{"compound": "LaTiO2S", "space_group": "#123", "system": "at 4 GPa", "method": "PBE", "density of states within about 0.2 eV of the Fermi level [states/eV per atom]": 0.380}